When a neutral In-on-Sb antisite (site 3 of 5) in InSb5Te9 (space group No. 156) (pure-element reservoirs, 45-atom supercell) is calculated with PET-MAD-S 1.6 (machine-learned potential) (remark: doubtful: it includes the strain energy of another functional's geometry), the formation energy is -0.65 eV.
When a vanadium substitutional on Ti (site 3 of 3) in ordered MgHf0.5Ti1.5O5 (space group No. 8) (x_V = 16.7%) is calculated with r²SCAN, the M_tot per cell is 1 μ_B and the maximum spin magnetic moment on a single atom is 0.793 μ_B.
We ran r²SCAN+rVV10 on Ge8SSe3Te4 (space group Pm) and found that its unit cell dimension a is 8.384 Å, its b-axis lattice constant is 4.051 Å and its c is 11.76 Å.
When a (110)-oriented film of Zr8Sn (thickness ≈ 14 Å, indexed as {100} in the underlying cubic cell) is calculated with HSE, the electronic density of states near the Fermi level (within about 0.2 eV) is 1.244 states/eV per atom.
When a Co substitutional on Pd (next to 3 Ag, 6 Pd and 5 Sc) in Sc3Pd4Ag (space group No. 166) (on 1 of 16 sublattice sites) is calculated with HSE, the electronic density of states near the Fermi level (within about 0.4 eV) is 0.484 states/eV per atom.
When a Mn substitutional on Hf in hexagonal HfB2 (on 1 of 8 sublattice sites) is calculated with r²SCAN, the unit cell dimension a is 3.123 Å, the c is 3.466 Å, the doped-site bond distance d_avg, averaged over the 12 nearest neighbours is 2.491 Å and the change in average atomic volume is -1.274 %.
We ran r²SCAN on a neutral Bi-on-Mg antisite (4-fold site) in Mg4PdBi (space group C2/c) (24-atom cell) and found that its electronic density of states near the Fermi level (within about 0.4 eV) is 0.313 states/eV per atom.
When CsCuAs (space group No. 12) is calculated with r²SCAN, the unit cell dimension a is 14.09 Å, the b-axis lattice constant is 4.168 Å and the c is 6.747 Å.
We ran DFT-LDA on a Fe substitutional on Cu in Cu2Al3 (space group No. 164) (on 1 of 12 sublattice sites) (remark: doubtful: it includes the strain energy of another functional's geometry) and found that its energy of substitution is -1.61 eV.
We ran r²SCAN on a Pt substitutional on Co in B2 CoAl (space group No. 221) (on 1 of 16 sublattice sites) and found that its unit cell dimension a is 2.840 Å, its doped-site bond distance d_avg, averaged over the 8 nearest neighbours is 2.532 Å and its change in average atomic volume is 1.831 %.
We ran r²SCAN on Ta substituting for Hf in HfVMn4 (space group F-43m) (1 in 4) (remark: doubtful) and found that its energy of substitution is 0.23 eV.
When neutral N in an interstitial position in NbCuAl2 (space group No. 123) (pure-element reservoirs, 32-atom supercell) is calculated with PET-OMAD-S (machine-learned potential), the formation energy is -0.38 eV.